Computed values

corundum (aluminium oxide), Sc<sub>Al</sub> defect, most stable geometry for each charge state
functional: DD-r2SCAN
remark: the supercell may bias an open shell's anisotropy; not checked against measurements
change in formation energy per unit tensile biaxial strain in the (001) plane for charge state +1 with the Fermi level at the valence band maximum: -202 meV/%
lowest slope of formation energy vs. tensile strain among defect orientations, uniaxial stress along [100], charge +1, Fermi level at the valence band maximum: -84 meV/%
upper limit over orientations of the formation energy vs. tensile strain slope, uniaxial stress along [100], charge +1, Fermi energy at the valence band edge: -50 meV/%

(101)-oriented α-cristobalite SiO<sub>2</sub> with surface concentrations of 2.4 × 10¹⁴ OSi(CH3)3/cm² and 2.4 × 10¹⁴ OH/cm², N atom (in a molecule with no bond to the surface; bonded to 2 C and Sn; accepting an H bond from O) of intact adsorbed Sn(NMe2)4, 0.61 nm⁻² coverage
functional: r2SCAN ΔSCF on r2SCAN+rVV10 geometries
remark: not checked against measurements; one of several forms of this termination; at best metastable, as a reacted form is lower
ΔBE(N 1s) relative to N bound to 2 C and Sn in TDMASn vapor: -0.06 eV
initial-state N 1s binding-energy shift vs. N bound to 2 C and Sn in gas-phase TDMASn: 0.80 eV
ΔBE_FS(N 1s) vs. N bonded to 2 C and Sn in gas-phase Sn(N(CH3)2)4: -0.86 eV

hydroxylated m-HfO<sub>2</sub>(-111) with terminal and bridging OH coverages of 2.3 and 2.3 nm⁻², C atom (in C10H10ClHf; bonded to H, 2 C and Hf; one of 10 alike) of the adsorbed product of the step O-H* + HfCp2Cl2 → O-Hf(C5H5)2Cl* + HCl, 0.76 nm⁻² coverage
functional: r2SCAN ΔSCF on r2SCAN+rVV10 geometries
remark: not checked against measurements; the product may have lower forms
initial-state part of the C 1s shift (relative to C bonded to H, 2 C and Hf in gaseous HfCp2Cl2): 0.26 eV

the reaction RuF5* → RuF4* + F* on Al-terminated RuAl(100) precovered with 14.9 Al per nm², 1.07 nm² cell
functional: RPBE//rev-vdW-DF2
remark: the surface itself rearranges; it may split as it lands; the layer is metastable; further bonds break past the saddle; the top lies below the separated reactants or products
reaction barrier measured from the adsorbed reactant: -0.07 eV

bare Ir(111), band of the antisymmetric Ir-N stretch of NH2 bonded to two Ir (2 modes per cell) at the reacting site after the step N2H4 → NH2* + NH2* (N2H4 dissociates at its N-N bond), 1.0 nm² cell
functional: DFT (PBEsol)
remark: such values missed their lab check in r2SCAN+rVV10; the product may have lower forms
intensity-weighted average harmonic wavenumber: 396 1/cm

non-polar orthorhombic (Pbcn) Hf0.5Zr0.5O2 with S on 6.25% of the anion sites, zero pressure, one Hf<sub>16</sub>Zr<sub>16</sub>O<sub>60</sub>S<sub>4</sub> SQS
functional: r2SCAN+rVV10
average effective coordination number of S: 3.9
d<sub>mean</sub>(S), bond length: 2.559 Å

trimolybdenum silicide (Pm-3n), Sb diffusion via vacancies, substitutional on the Mo site, paired with V_Mo
functional: r2SCAN meta-GGA
remark: not checked against measurements
vacancy–solute binding energy, positive for attraction: 1.60 eV

gaseous Hf(OMe)4(py), name: tetramethoxo(pyridine)hafnium
functional: binary-encounter-Bethe (BEB) theory on G0W0 levels//ωB97X-D3(BJ)
remark: not checked against measurements
total cross section for ionization by electron impact at 70 eV: 38.4 Å²
total cross section for ionization by electron impact at 100 eV: 37.8 Å²
total cross section for ionization by electron impact at 200 eV: 30.6 Å²
total cross section for ionization by electron impact at 500 eV: 18.3 Å²
total cross section for ionization by electron impact at 1000 eV: 11.2 Å²